- orthorhombic PdPtFe$_5$Mn (space group Amm2, no. 38): DFT-PBEsol magnetic moment per atom 2.19 Bohr magnetons per atom
- K2BaIrO5 (space group Immm), +0.5% biaxial strain in the (001) plane: DFT-PBEsol volume per atom 15.7 Å³ per atom
- monoclinic Hf$_2$S$_2$SeTe (space group Cm, no. 8): rev-vdW-DF2 volume per atom 25.1 Å³ per atom
- rhombohedral ZrAl$_2$SrO$_6$ (space group R32, no. 155): DFT-PBEsol (remark: doubtful) reciprocal of the direction-averaged inverse hole effective mass 1.915 m_e
- Pb4SSeTe2 (space group C2/m, monoclinic): DFT-PBEsol enthalpy of formation -0.45 eV atom⁻¹
- trigonal NbCrMo$_2$N$_4$ (space group P$\bar{3}$m1, no. 164): MACE-MPA-0 (machine-learned potential) lowest optical phonon frequency at Γ (imaginary shown as negative) 114.6 cm⁻¹
- ScRh5Sb (space group P4/mmm): PBEsol+DMFT highest long-lived on-site d-electron moment in the paramagnetic (PM) phase 0.114 μ_B, largest instantaneous d-electron local moment 1.249 μ_B, effective mass enhancement 1.168
- GaIn3N4 (space group Imm2): DFT-PBEsol volume per atom 13.9 Å³ per atom